Simulation summary

monoclinic AlNbO4 in C2/m, monoclinic, uniaxial [010] strain of +3%, laterally clamped by PBE0+SOC => calculated band gap 5.78 eV